First-principles data

1. CeSiO4 in I41/amd, electrons: r²SCAN + SOC (remark: The undoped crystal's own electrons and holes change the coefficient by 10 μV/K or more up to 10¹⁸ per cm³ at 900 K, and the second set's often at heavier doping and lower temperature too. Those values hang on the gap, and on giving electrons and holes the same relaxation time. r2SCAN usually makes a gap too narrow. HSE06 gives these bands a gap of 3.09 eV; The electrons are so heavy that they may hop rather than move in bands, which the calculation assumes) Seebeck coefficient at 300 K (doping 1e+18 per cm³) -852 μV/K, Seebeck coefficient at 300 K (doping 1e+19 per cm³) -653 μV/K, Seebeck coefficient at 300 K (doping 1e+20 per cm³) -455 μV/K, Seebeck coefficient at 300 K (doping 1e+21 per cm³) -256 μV/K
2. mercuric amidochloride in Pmma, electron carriers: r²SCAN + SOC Seebeck coefficient at 300 K (doping 1e+18 per cm³) -428 μV/K, Seebeck coefficient at 300 K (doping 1e+19 per cm³) -235 μV/K, Seebeck coefficient at 300 K (doping 1e+20 per cm³) -80 μV/K
3. InSbSe2 in R-3m, holes: r²SCAN + SOC (remark: The undoped crystal's own electrons and holes change the coefficient by 10 μV/K or more up to 10²⁰ per cm³ at 300 K, up to 10²⁰ at 600 K and up to 10²⁰ at 900 K, and the second set's often at heavier doping and lower temperature too. Those values hang on the overlap, and on giving electrons and holes the same relaxation time. r2SCAN can close a real gap. HSE06 gives these bands no gap) Seebeck coefficient at 300 K (doping 1e+18 per cm³) 4 μV/K, Seebeck coefficient at 300 K (doping 1e+19 per cm³) 12 μV/K, Seebeck coefficient at 300 K (doping 1e+20 per cm³) 73 μV/K, Seebeck coefficient at 300 K (doping 1e+21 per cm³) 39 μV/K
4. L-antimony(III) oxyfluoride, electron carriers: HSE06 + SOC Seebeck coefficient at 300 K (doping 1e+18 per cm³) -540 μV/K, Seebeck coefficient at 300 K (doping 1e+19 per cm³) -343 μV/K, Seebeck coefficient at 300 K (doping 1e+20 per cm³) -160 μV/K, Seebeck coefficient at 300 K (doping 1e+21 per cm³) -49 μV/K
5. hexacelsian (barium aluminosilicate) in P-3, mobile holes (h⁺): HSE06 + SOC (remark: The holes are so heavy that they may hop rather than move in bands, which the calculation assumes) Seebeck coefficient at 300 K (doping 1e+18 per cm³) 792 μV/K, Seebeck coefficient at 300 K (doping 1e+19 per cm³) 594 μV/K, Seebeck coefficient at 300 K (doping 1e+20 per cm³) 396 μV/K, Seebeck coefficient at 300 K (doping 1e+21 per cm³) 202 μV/K
6. AgHgSBr in Pmma, mobile holes (h⁺): r²SCAN + SOC Seebeck coefficient at 300 K (doping 1e+18 per cm³) 695 μV/K, Seebeck coefficient at 300 K (doping 1e+19 per cm³) 497 μV/K, Seebeck coefficient at 300 K (doping 1e+20 per cm³) 302 μV/K, Seebeck coefficient at 300 K (doping 1e+21 per cm³) 126 μV/K
7. CrB-type SrGe in Cmcm, electrons: r²SCAN + SOC (remark: The undoped crystal's own electrons and holes change the coefficient by 10 μV/K or more up to 10²¹ per cm³ at 300 K, up to 10²¹ at 600 K and up to 10²¹ at 900 K, and the second set's often at heavier doping and lower temperature too. Those values hang on the overlap, and on giving electrons and holes the same relaxation time. r2SCAN can close a real gap) Seebeck coefficient at 300 K (doping 1e+18 per cm³) -3 μV/K, Seebeck coefficient at 300 K (doping 1e+19 per cm³) -3 μV/K, Seebeck coefficient at 300 K (doping 1e+20 per cm³) -3 μV/K, Seebeck coefficient at 300 K (doping 1e+21 per cm³) -5 μV/K
8. Zn2PtO4 in P4322, electron carriers: r²SCAN + SOC Seebeck coefficient at 300 K (doping 1e+18 per cm³) -579 μV/K, Seebeck coefficient at 300 K (doping 1e+19 per cm³) -382 μV/K, Seebeck coefficient at 300 K (doping 1e+20 per cm³) -196 μV/K, Seebeck coefficient at 300 K (doping 1e+21 per cm³) -54 μV/K
9. Cu3AsSeS3 in Cm, electron carriers: r²SCAN + SOC (remark: The undoped crystal's own electrons and holes change the coefficient by 10 μV/K or more up to 10²⁰ per cm³ at 300 K, up to 10²⁰ at 600 K and up to 10²¹ at 900 K, and the second set's often at heavier doping and lower temperature too. Those values, of which some even have their sign reversed, hang on the overlap, and on giving electrons and holes the same relaxation time. r2SCAN can close a real gap. HSE06 gives these bands a gap of 0.39 eV) Seebeck coefficient at 300 K (doping 1e+18 per cm³) 34 μV/K, Seebeck coefficient at 300 K (doping 1e+19 per cm³) 31 μV/K, Seebeck coefficient at 300 K (doping 1e+20 per cm³) 6 μV/K, Seebeck coefficient at 300 K (doping 1e+21 per cm³) -28 μV/K
10. BaHfS3 in Pnma, electrons: r²SCAN + SOC Seebeck coefficient at 300 K (doping 1e+18 per cm³) -430 μV/K, Seebeck coefficient at 300 K (doping 1e+19 per cm³) -254 μV/K, Seebeck coefficient at 300 K (doping 1e+20 per cm³) -139 μV/K, Seebeck coefficient at 300 K (doping 1e+21 per cm³) -41 μV/K
11. Sr3Ta2O8 in R-3m, electron carriers: HSE06 + SOC Seebeck coefficient at 300 K (doping 1e+18 per cm³) -385 μV/K, Seebeck coefficient at 300 K (doping 1e+19 per cm³) -196 μV/K, Seebeck coefficient at 300 K (doping 1e+20 per cm³) -60 μV/K
12. TbIrSi3 in I4mm, electron carriers: HSE06 Seebeck coefficient at 300 K (doping 1e+18 per cm³) 3 μV/K, Seebeck coefficient at 300 K (doping 1e+19 per cm³) 3 μV/K, Seebeck coefficient at 300 K (doping 1e+20 per cm³) 3 μV/K, Seebeck coefficient at 300 K (doping 1e+21 per cm³) 3 μV/K
13. yttrium oxyfluoride in Fddd, electron carriers: HSE06 + SOC Seebeck coefficient at 300 K (doping 1e+18 per cm³) -415 μV/K, Seebeck coefficient at 300 K (doping 1e+19 per cm³) -224 μV/K, Seebeck coefficient at 300 K (doping 1e+20 per cm³) -75 μV/K
14. YTa3O9 in P21/m, electron carriers: HSE06 + SOC Seebeck coefficient at 300 K (doping 1e+18 per cm³) -554 μV/K, Seebeck coefficient at 300 K (doping 1e+19 per cm³) -360 μV/K, Seebeck coefficient at 300 K (doping 1e+20 per cm³) -189 μV/K, Seebeck coefficient at 300 K (doping 1e+21 per cm³) -64 μV/K
15. Ba3Ga2N4 in Pnna, mobile holes (h⁺): HSE06 + SOC Seebeck coefficient at 300 K (doping 1e+18 per cm³) 677 μV/K, Seebeck coefficient at 300 K (doping 1e+19 per cm³) 479 μV/K, Seebeck coefficient at 300 K (doping 1e+20 per cm³) 284 μV/K, Seebeck coefficient at 300 K (doping 1e+21 per cm³) 108 μV/K
16. orthorhombic zinc silicon nitride, electron carriers: HSE06 + SOC Seebeck coefficient at 300 K (doping 1e+18 per cm³) -358 μV/K, Seebeck coefficient at 300 K (doping 1e+19 per cm³) -172 μV/K, Seebeck coefficient at 300 K (doping 1e+20 per cm³) -49 μV/K